B₆LuTi₂ (R3̄m) / r2SCAN / formation enthalpy: -0.9 eV per atom
Ge₄Ir₈Mg₃ (Pm3̄m) / r2SCAN / formation enthalpy: -0.3 eV per atom
LaGeAsO6 (P312) / r2SCAN / formation enthalpy: -2.3 eV per atom
C₁₆Nb₁₅Tc (Im3̄m) / r2SCAN / formation enthalpy: -0.6 eV per atom
Cu₂PaRbS₄ (Ama2) / r2SCAN / formation enthalpy: -1.0 eV per atom
MgTiGe3O9 (P-1) / r2SCAN / formation enthalpy: -2.3 eV per atom
BiGaO₃ (R3c) / r2SCAN / formation enthalpy: -1.6 eV per atom
N₅Sr₂Zr₃ (R3̄m) / r2SCAN / formation enthalpy: -1.6 eV per atom
Ge₃Na₃O₁₄Si₂Ta (P1) / r2SCAN / formation enthalpy: -2.4 eV per atom
As₂Ca₄Cd₂Se₃ (P3̄m1) / r2SCAN+rVV10 / formation enthalpy: -1.6 eV per atom
CrV5F24 (P-1) / r2SCAN+rVV10 / formation enthalpy: -3.1 eV per atom
BaLa₂OSSn (P4/nmm) / r2SCAN+rVV10 / formation enthalpy: -2.2 eV per atom
Bi₃GaMo₂O₁₂ (P4̄) / r2SCAN / formation enthalpy: -1.8 eV per atom
La₃O₂₄ThW₆ (P1) / HSEsol / formation enthalpy: -2.7 eV per atom
Cu3BS3 (Pnma) / r2SCAN+rVV10 / formation enthalpy: -0.3 eV per atom
BiIn₁₅MnSb₃₂Sn₈Zn₇ (P1) / r2SCAN+rVV10 / formation enthalpy: -0.1 eV per atom
LuO₃V perovskite / r2SCAN / formation enthalpy: -3.3 eV per atom
Cu₃N₁₂Zr₈ (R3̄m) / r2SCAN / formation enthalpy: -1.3 eV per atom
Cs₂F₁₀K₂Mg₃ (Cmce) / r2SCAN+rVV10 / formation enthalpy: -3.5 eV per atom
CdGe₄In₄N₁₂Zn₃ (P1) / r2SCAN / formation enthalpy: -0.2 eV per atom
CTa (P6₃/mmc) / PBEsol / formation enthalpy: -0.3 eV per atom; vs experiment: CTa (Fm-3m): formation enthalpy -34.3 kcal/mol (298 K)
F₂NTa (Pnma) / r2SCAN+rVV10 / formation enthalpy: -2.5 eV per atom
Au₃Mg₂O₆Ta (C2/m) / r2SCAN / formation enthalpy: -1.9 eV per atom
RbNbB2O6 (Cmc21) / r2SCAN / formation enthalpy: -2.6 eV per atom